DFT results

MgHg2Te3 (Cc), nitrogen interstitial defect
functional: r²SCAN+rVV10
binding energy of one added N atom: -2.44 eV
volume that one added N atom takes up: 1.5 Å³
change of the cell's net moment with one N atom added: 1 μB

MnCo5Al4(110) surface (P4/mmm)
functional: RPBE
adsorption energy of whole N2 in RPBE: -0.53 eV

CuGaOS (P21/c)
functional: r2SCAN
density: 4.49 g/cm³
energy above competing phases: 90 meV/atom
cohesive energy: 4.20 eV/atom

Y3WO7 (Cmcm)
functional: r²SCAN+U
density: 6.50 g/cm³
energy above competing phases: 15 meV/atom

Nb6Si5(010) surface (Ibam)
functional: r2SCAN
surface energy: 2.07 J/m2

RaIn2P2(11-20) surface (P63/mmc)
functional: r2SCAN
surface energy: 0.66 J/m2

Ge(TeO3)2 (P21/c)
functional: r2SCAN
density-of-states mass of the electrons: 4.63 mₑ
density-of-states mass of the holes: 4.25 mₑ
electrons' least distance to the next band, among the states near their edge: 0.00 eV
electron mass in the lightest direction: 0.78 mₑ
electron mass in the heaviest direction: 6.12 mₑ
distance from the electrons' edge to the other spin's: 0.00 eV

spinel ZnGa2O4 (Fd-3m)
functional: HSE06
computed least direct gap: 4.60 eV
density: 6.17 g/cm³
energy above competing phases: -51 meV/atom
experimental value: density = 6.15 g/cm³